Task: estimate the r²SCAN+D3(BJ) result for a (010)-oriented elemental gallium-I surface (t_film = 7.6 Å).
Answer: electron work function 4.53 eV
Experimentally, Ga (Cmce) has a work function of 4.1 eV.

Q: What does PBE give for a (11-20)-oriented wurtzite indium(III) antimonide surface (t_film = 9.4 Å)?
A: The E_vac − E_VBM is 4.76 eV.
Experimentally, InSb (F-43m) has an ionisation energy of 4.77 eV (photothreshold).

Task: estimate the PET-MAD-S 1.6 (machine-learned potential) result for Na2Li2AgCl3Br2 (Imm2, #44).
Answer: maximum phonon frequency at Γ (simulation cell) 302.2 1/cm

Task: estimate the EAM (force field) result for a (10-11)-oriented hexagonal close-packed zirconium surface (t_film = 12.1 Å).
Answer: specific surface energy 1.34 J/m^2
Experimentally, Zr (α (hcp), P63/mmc) has a mean surface energy of 1.9 J/m².

Q: What does LDA give for Sn2Si3CGe4 (Imm2, #44)?
A: The mean density of states in a window of roughly ±0.4 eV centred on E_F is 0.140 states/eV per atom.

Task: estimate the RPBE result for FeB-type TiSi (Pnma).
Answer: mean density of states in a window of roughly ±0.2 eV centred on E_F 0.295 states/eV per atom

Task: estimate the SevenNet-0 (machine-learned potential) result for BaCaMg2Zn2 (Amm2, #38).
Answer: formation energy -0.15 eV atom⁻¹

Q: What does r2SCAN give for the (100) surface of HfZrN (Cmmm) (15.0 Å film)?
A: The mean density of states in a window of roughly ±0.2 eV centred on E_F is 0.558 states/eV per atom.

Q: What does PBE+D3 give for In2Al3As5 (Imm2, #44)?
A: The harmonic average of the effective mass of holes over crystal directions is 0.367 m_0.

Q: What does HSE06@PBE give for SnPtS2Se2 (P2/m, #10)?
A: The calculated E_g (direct) is 1.671 eV.

Task: estimate the r2SCAN result for YSc4GaN6 (Cmmm, #65).
Answer: CBM effective mass 0.29 m_0

Task: estimate the vdW-DF2 result for Fe at the W position in a sheet of VWS2Se2 (doped with 16.7% iron) (remark: doubtful).
Answer: mean density of states in a window of roughly ±0.4 eV centred on E_F 0.392 states/eV per atom

Task: estimate the PBE result for the neutral As self-interstitial in In5P2AsSb2 (P1, #1) (30-atom simulation cell, with respect to the elemental phases) (remark: doubtful: it includes the strain energy of another functional's geometry).
Answer: defect formation energy 2.32 eV

Task: estimate the PBE result for Mg3SnSe4 (Pm-3m, #221).
Answer: cell volume per atom 22.9 Å³ per atom

Q: What does PBEsol give for Pt3NiSi4 (Cm)?
A: The calculated E_g is 0.00 eV.

Q: What does PBEsol give for the (010) surface of HfZrO4 (Pmmn) (7.2 Å film)?
A: The E_vac − E_VBM is 5.88 eV.

Q: What does PBEsol give for a neutral Ta vacancy (site 2 of 3) in HfTa2C3 (P-3m1) (48-atom cell)?
A: The mean density of states in a window of roughly ±0.4 eV centred on E_F is 0.266 states/eV per atom.

Q: What does MACE-MPA-0 (machine-learned potential) give for TiSn2SiO8 (P3m1, #156) (remark: doubtful: the cell and its end members may not have kept one structure)?
A: The mixing enthalpy with respect to P3m1 TiSi3O8 and P3m1 TiSn3O8 is 8.755 meV/atom.

Q: What does LDA give for a nanosheet of RuFeBr6 (R3, #146) (1 ML)?
A: The total magnetic moment per atom is 0.63 Bohr magnetons per atom.

Task: estimate the PBE+D3(BJ) result for a sheet of BiSbSe2Te (C2/m) (2 layers).
Answer: E_vac − E_VBM 5.27 eV

Task: estimate the PBEsol result for neutral Sn on the In site (site 2 of 3) in Au2In3Sn (R3m, #160) (calculated in a cell of 24 atoms).
Answer: mean density of states in a window of roughly ±0.4 eV centred on E_F 0.363 states/eV per atom

Q: What does PBEsol give for N at the O position in Li2PdO2 (Immm, #71) (doped with 6.25% nitrogen)?
A: The net spin magnetic moment per cell is 1 μB and the largest on-site spin moment is 0.466 μB.

Task: estimate the PBE result for the (0001) surface of In (R-3m) (5.7 Å film) (remark: doubtful: the k-mesh, or the interpolation on it, may be too coarse).
Answer: mean density of states in a window of roughly ±0.2 eV centred on E_F 0.726 states/eV per atom

Q: What does SCAN give for C54 titanium disilicide?
A: The mean density of states in a window of roughly ±0.2 eV centred on E_F is 0.345 states/eV per atom.

Q: What does r2SCAN give for a sheet of MoSeTe (remark: doubtful)?
A: The EA is 4.40 eV.

Q: What does r²SCAN+rVV10 give for a nanosheet of TaSnSe4 (P2/m, #10) (4 monolayers) (remark: doubtful: it includes the strain energy of another functional's geometry)?
A: The energy of cleavage is 0.33 J/m^2.

Q: What does PBE give for BeZn3O4 (Cm)?
A: The bulk modulus B is 137 GPa.

Q: What does PET-MAD-S 1.6 (machine-learned potential) give for WMoN2 (P3m1, #156)?
A: The formation energy is -0.21 eV atom⁻¹.

Task: estimate the PBEsol result for alpha-Sn (Fd-3m).
Answer: cell length a 6.541 Å, calculated density 5.635 g/cm³, mean nearest-neighbor separation 2.832 Å and mean interatomic distance between tin and its 4 nearest neighbouring atoms 2.832 Å
In the lab, it shows a = 6.49 Å (293 K, semiconducting tin) and a density of 5.75 g/cm³ (gray tin).

Task: estimate the PBE result for the (100) surface of TiPtSi2 (Pmn21) (5.4 Å film).
Answer: electron work function 4.43 eV

Q: What does PBE give for Si5C2Ge3 (I-4m2)?
A: The cell length a is 3.571 Å, the c is 25.98 Å, the calculated density is 3.833 g/cm³, the mean nearest-neighbor separation is 2.155 Å and the smallest interatomic separation is 2.039 Å.

Q: What does r2SCAN give for the (001) surface of Al2Si2O7 (C2/c) (4.4 Å film)?
A: The EA is 1.98 eV.